Simulation summary

At the one-shot HSE06 on r²SCAN+rVV10 orbitals and geometries level, a free-standing (100) slab of polar orthorhombic (Pca21) HfO₂ with 6 cation layers (c-axis polarization, clean 1×2 cell, 1 substitutional Ta on Hf and 1 substitutional N on O per 51 Å² cell, dopants in the second layer of cations) (remark: not checked against measurements; the doped film is only metastable; the k-mesh can miss a band edge) shows an E_vac − E_VBM at the surface closest to the dopants of 8.33 eV, an ionization energy at the surface far from the dopants of 8.45 eV, a dopant-side electron affinity of 3.05 eV, an E_EA at the face opposite the dopant side of 3.17 eV and a computed bandgap (counting any surface states) of 5.28 eV.
At the r²SCAN molecular dynamics level, a recoiling Al atom in AlAs (F-43m) (bonded to 4 As, 144-atom cell at 0 K, kicked along [-1 0.15 0.55], 46° from pointing at a bonded neighbour, on a line that passes 1.1 Å from the As atom 4.6 Å ahead, one trajectory after a recoil of 29.7 eV) shows a distance of the primary knock-on atom (PKA) from its initial position at 405.86 fs of 5.37 Å and a distance of the primary knock-on atom (PKA) from its initial position at 609.39 fs of 5.35 Å.
At the r2SCAN level, an additional O atom in a-Ti₃₈B₂₅N₃₇ (averaged over cells) (remark: not checked against measurements; a cell of the glass isn't fully settled; a most stable site has a host atom moved to another place, and a lower one may have been missed; a site's energy may be too low, if the glass itself settled; a learned potential made the glass) shows a zero-point correction to the solution energy at the most stable site (from triplet O2 gas) of 0.03 eV.
At the B3LYP-D4/C-PCM level, the first transition state in the aqueous cleavage of the Si-O bond of Si(OH)3-OGe(OH)3 (a cluster model of SiGe's oxide) by OH⁻ with N(CH3)4⁺ (3 further explicit waters, etchant at 1 mol/L, its parts already together, associative path; at this point: Si-O forms and H transfer) shows a Si–O distance to the leaving group of 1.673 Å, a magnitude of the imaginary frequency ν‡ of 715 cm-1, a r(Si–O, forming) of 1.905 Å and an angle between the forming bond and the leaving-group bond of 90 degrees.
According to HSE06 (relaxed in HSE06), N on O's site in amorphous In-Ga-Zn oxide (In:Ga:Zn = 1:2:1) (at an O site originally bonded to Ga at 1.82 Å, Ga at 1.87 Å, In at 2.08 Å) (remark: a learned potential made the glass; not checked against measurements, and a related check on crystals missed; the RPA puts such levels lower in energy; one site in one model; includes a lasting rearrangement of the glass) has a (−/+) defect level below the bottom of the conduction band of 0.99 eV.
According to optB88-vdW//rev-vdW-DF2, the reaction SiH3N(CH3)2* → SiH2N(CH3)2* + H* on Si-terminated tetragonal MoSi2(112) precovered with 3.6 (Cp) per nm² (lateral cell area: 1.65 nm²) (remark: the same calculation in rev-vdW-DF2 missed its lab check on clean surfaces' barriers; the layer rearranges into a higher form than its reference, and a lower one may exist; the search may have missed a lower arrangement of the layer; it binds differently on the clean surface; the clean surface's cell may differ in width) has a ΔΔE_TS (covered − clean, each vs. gas phase) of 1.51 eV.
According to r²SCAN+rVV10 with PBEsol's Born charges and ε∞, a (111) superlattice of perovskite BaTiO3 and CaTiO3 (1 and 1 cation planes in turn, stress-free, space group R3, pseudocubic axes a ≤ b ≤ c, single domain at 0 K and fixed strain) (remark: this method missed its lab check; the cell is polar, so this may be a frozen ferroelectric's response) has a Tr(ε_static)/3 of 57.0, a static permittivity ε_⊥ perpendicular to the layers of 63.6, a static dielectric constant along a of 57.0, a zero-frequency dielectric constant for E ∥ b of 57.0 and a zero-frequency relative permittivity for E ∥ c of 57.0.
According to r²SCAN on r²SCAN+rVV10 geometries, one H2 molecule in silicon-rich amorphous SiN:H containing 13 at.% hydrogen (modeled as Si₅₂N₅₆H₁₆) (lowest-energy solute site in one amorphous cell, centred 2.73 Å from the nearest atom of the solute-free host, minimum solute–host separation r(H–H) = 2.65 Å) (remark: not checked against measurements; the glass is a bond-switching model) has a solution energy E_sol (gas-phase reference, negative = bound) of -0.04 eV.
At the HSE06 at r²SCAN's lattice level, Mg on the Si site paired with Ti on the Si site in beta-Si₃N₄ (charge -1, C1 symmetry, local vibrational mode: the highest of 4, mostly of atoms other than the defect's Mg) shows a harmonic frequency ω of 1210 cm-1.
At the PBEsol level, B on Se's site in zinc-blende ZnSe (F-43m) (charge -1, 2 unpaired electrons) (remark: its small supercell probably lowers the symmetry; from a small supercell, whose images affect the defect strongly) shows a B–Zn distance to the 4 nearest Zn neighbors of 2.09 Å and a radial force constant k_r between B and each of its 4 nearest Zn neighbours of 5.2 eV/Å².
At the harmonic transition-state theory on RPBE//rev-vdW-DF2 level, H₂O₂* → 2 OH* on Cl-precovered Mo(110) (8.9 Cl/nm²) (lateral cell area: 1.12 nm²) (remark: the barrier may be too high, as the path starts above the reactants' lowest state; the layer rearranges into a higher form than its reference, and a lower one may exist; the saddle is mainly another motion than the bond's breaking) shows a common logarithm of the reaction probability per surface collision from the gas phase at 300 °C, layer blocking not included of -16.3.
According to transition-state theory with Eckart tunneling on r²SCAN-D4//ωB97X-D3(BJ), the gas-phase formation of SiH₃SCH₃ and HN(CH₃)₂ from SiH₃N(CH₃)₂ and CH₃SH by protonolysis (remark: the same calculation in ωB97M-V missed its lab check on rates; part of the path wasn't followed, so the barrier may be higher) has a log10 of the high-pressure-limit rate constant (cm³ molecule⁻¹ s⁻¹) at 100 °C of -21.9, a log10 of the high-pressure-limit rate constant (cm³ molecule⁻¹ s⁻¹) at 200 °C of -20.4, a log10 of the high-pressure-limit rate constant (cm³ molecule⁻¹ s⁻¹) at 300 °C of -19.4 and a log10 of the high-pressure-limit rate constant (cm³ molecule⁻¹ s⁻¹) at 400 °C of -18.6.
At the DD-r²SCAN level, C on the O site paired with Sr on the Hf site in HfZrO₄ (Pc) (ordered alloy, ground-state structure in each charge state) (remark: its two charges lie on unlike sites or axes; not checked against measurements) shows a (−/0) defect level above the top of the valence band of 3.54 eV, a pressure coefficient of the energy separation from the VBM up to the (0/-1) level of -7 meV/GPa and a pressure derivative of the (0/-1) level depth below the conduction-band minimum of 21 meV/GPa.
According to r²SCAN+rVV10, the reaction Si-O + CH3OH → Si-OCH3 + H-O of one molecule with one Si-O bond in CH₂-bridged OSG (SiCOH) with CH₂ at 25% of the bridging sites (modeled as Si₃₂C₁₆O₄₈H₃₂) (at one 1.64 Å bond selected for a low product energy, attacked Si coordinated by 3 O and 1 C, leaving O by 2 Si, Si–O–Si angle 135°) (remark: this method missed its lab check on reaction energies; the glass is a bond-switching model) has a net reaction energy E_rxn (reference: molecule in vacuum and empty glass matrix, negative values favorable) of -0.27 eV.
At the r²SCAN+rVV10 level, BaTiO₃ perovskite with combined Bi_Ba and K_Ba substitution (1 and 1 per 8 f.u.) (most stable configuration found, cell and ions fully relaxed, Cm symmetry) (remark: not checked against measurements; functionals give different space groups) shows a CN_eff(K) of 12.0, a largest K displacement magnitude u_max from ideal positions of 0.09 Å, an avg. bond distance for Bi of 2.370 Å, a min. Bi bond length of 2.303 Å, a CN_eff(Bi) of 5.3 and a largest Bi displacement magnitude u_max from ideal positions of 0.65 Å.
At the HSE06 on r²SCAN geometries level, a Ga atom (bonded to 4 O; 3.70 Å from the defect) at interstitial H (charge -1; as H on metal; nearest metals In at 1.9 Å, In at 2.3 Å, Ga at 3.0 Å, Ga at 3.1 Å and In at 3.2 Å) in amorphous In-Ga-O with In:Ga = 2:1 (remark: such values missed their lab check; a learned potential made the glass; usually not the lowest form at this charge; the sign means little, as η is near 1) shows a ⁷¹Ga quadrupole coupling constant (C_Q) of -14.5 MHz.
According to PBEsol on HSE06 geometries, Mn on the Ga site paired with Si on the Ga site in hexagonal GaN (charge +1, spin 2, about Cs symmetry, nucleus: Ga with 4 N at 1.94 to 1.96 Å, 3.16 Å from the atom with the most spin, mean of 2 alike) (remark: the isotropic part lacks core polarization) has an isotropic hyperfine parameter a(⁶⁹Ga) of 18.5 MHz and a b(⁶⁹Ga) (axial hf term, A∥ = a + 2b) of 1.06 MHz.
At the r²SCAN on HSE06 geometries level, F on O's site next to Lu on Hf's site in monoclinic HfO2 (P21/c) (charge -1, spin 1/2, on the O site with 3 Hf at a mean 2.08 Å, about C1 symmetry, nucleus: Hf with 6 O at 2.07 to 2.28 Å and 1 F at 2.16 Å, with the most spin) (remark: hardly checked against measurements for such a metal; the orbital term is left out, and may be large; the isotropic part lacks core polarization) shows an A_iso(¹⁷⁷Hf) of -13.1 MHz and a ¹⁷⁷Hf dipolar HFC A_dip (A∥ = A_iso + 2A_dip) of 5.53 MHz.
According to RPBE//rev-vdW-DF2, CH₂CH(CH₂)O* → CH₂CHCH₂* + O* on Pt(111) has an intrinsic activation energy of the surface step, from the adsorbed reactant of 1.31 eV.
According to r²SCAN with half a core hole, an O atom (neighbours Ga at 1.83 Å (which has 4 O), Ga at 1.83 Å (4 O), Zn at 1.99 Å (4 O)) in amorphous Ga-Zn-O with Ga:Zn = 1:1 (pristine, quenched model 4, 1 eV broadening, energies calibrated against the measured ZnO peak) (remark: not checked against measurements; a learned potential made the glass) has an O K-edge XANES peak height (absolute cross section, peak 1 of 2) of 1.13 Mb and a σ_abs at O K-edge peak 2 of 2 of 1.04 Mb.
According to r2SCAN, a Ga atom (neighbours O at 1.85, 1.89, 2.04 and 2.12 Å; H at 1.68 Å; nearest metal Zn at 2.92 Å; 1.68 Å from the defect) at an O vacancy holding one H (charge 0; as H on metal; the missing O was bonded to 1 Ga and 3 Zn; nearest metals Ga at 2.0 Å, Zn at 2.0 Å, Zn at 2.5 Å, Zn at 2.5 Å and Zn at 2.8 Å) in amorphous Ga-Zn-O with Ga:Zn = 1:2 (remark: not checked against measurements; a learned potential made the glass; this method's Ga and In couplings were 30 to 70% too small in two measured radicals; the isotropic part lacks core polarization; this form is never the stable one in HSE06) has an isotropic component of the ⁶⁹Ga hyperfine coupling tensor of 40.3 MHz, a smallest-magnitude principal value of the ⁶⁹Ga hyperfine tensor of 36.5 MHz, a ⁶⁹Ga hyperfine principal value (intermediate in magnitude) of 36.8 MHz and a largest-magnitude principal value of the ⁶⁹Ga hyperfine tensor of 47.6 MHz.
At the r2SCAN level, AlP (F-43m) with Cd replacing 3.12% of the Al atoms (7.6×10²⁰ cm⁻³) (neutral dopants arranged periodically, fixed undoped r2SCAN cell, without spin-orbit interaction) (remark: not checked against measurements) shows an unfolded spectral weight at the Fermi level of 62 %, a site-projected band weight on Cd (Fermi surface) of 7.5 % and a projected weight of the undoped band on the atom to be replaced, at the Fermi surface of 0.5 %.
According to r²SCAN on PBEsol geometries, antisite mixing between the sublattices of cubic OsSi (Pm3̄m) (Bragg–Williams order parameter 0.75, with 1 for perfect order and 0 for complete disorder, initialized ferromagnetically) (remark: the lattice partly rebuilt itself on relaxing; this functional tends to overestimate metals' moments; relaxed without spin) has a mean absolute local magnetic moment of 0.00 Bohr magnetons and a maximum absolute atomic magnetic moment of 0.06 Bohr magnetons.
At the ωB97M-V/SMD//B3LYP-D4 with no outer waters level, [Cu(C₁₀H₁₃N₂O₈)(H₂O)]²⁻(aq) (distorted tetrahedral, singlet, ligand bound by 1 amine N and 2 carboxyl O, protonated at amine N; ligand, in any protonation state: ethylenediaminetetraacetate) shows an IAO charge on Cu of 0.73 e, an intrinsic atomic orbital charge on the ethylenediaminetetraacetate ligand of -2.66 e, a q_IAO(H2O ligand) of -0.08 e and a maximum hydrogen IAO charge of 0.385 e.